Computed values

We ran RPBE ΔSCF on r²SCAN+rVV10 geometries on a surface W atom (bonded to 10 W, and to 2 F of the adsorbate; 0.1 Å above the adsorbate-free surface's top heavy atom) beside reacted NF3 (split into N (on W) and 3 × F (on W)) on clean W(110) surface (coverage 0.88 × 10¹⁴ cm⁻²) (remark: its lab check passed, but had no case like this; other products may be lower) and found that its tungsten 4f7/2 electron binding energy below the Fermi level after calibration against a single experimental peak is 31.62 eV and its W 4f7/2 core-level shift with respect to the substrate line is 0.23 eV.